Br_i diffusion in orthorhombic IrSi (iridium monosilicide) (No. 62) (Br substitutional on a Si site by kick-out in the ground state, highest saddle of [010] migration, Br coordinated by 4 Si + 4 Ir, host Si atoms off their lattice sites) was studied in r2SCAN meta-GGA, where its Bader charge of Br equals -0.48 e and its Bader volume of Br equals 17.2 Å³. A Br atom (bonded to Ti of the surface; one of 2 alike) of reacted Br2 (split into 2 × Br (on Ti)) on bare, unpassivated (100) TiN (surface coverage 0.86 nm⁻²) was studied in r²SCAN on r²SCAN+rVV10 geometries (remark: other products may be lower), where its Bader charge of Br (ground state) equals -0.66 e, its Bader charge of Br (with the core hole, counting its charge) equals 0.01 e and its adsorbate's gain of Bader electrons with the core hole (which overstates the charge transfer) equals 0.38. Within r²SCAN on r²SCAN+rVV10 geometries, a Br atom (no bond to the surface; accepting 5 H bonds from N) of reacted HBr (split into Br (with no bond to the surface) and H (on N)) on GaN(10-10) with one NH2 adsorbed at each top-layer Ga site and one H at each top-layer N site (surface coverage 1.01 nm⁻²) (remark: other products may be lower) is found to have a Bader charge of Br (ground state) of -0.76 e, a Bader charge of Br (with the core hole, counting its charge) of 0.04 e and an adsorbate's gain of Bader electrons with the core hole (which overstates the charge transfer) of 0.21. Within r2SCAN meta-GGA, one bromine atom introduced into the amorphous Ru50Ta50 structure (in one cell, at the most stable site, with nearby atoms Ru 2.56, Ta 2.60, Ta 2.66, Ta 2.69, Ru 2.80, Ru 2.84, Ta 2.84, Ta 3.06 Å away) (remark: a most stable site has a host atom moved to another place, and a lower one may have been missed; a learned potential made the glass) is found to have a Bader charge of Br of -0.73 e, a rough partial volume of Br of 21.7 Å³ and a largest displacement of a host atom (one of Ta) of 1.81 Å.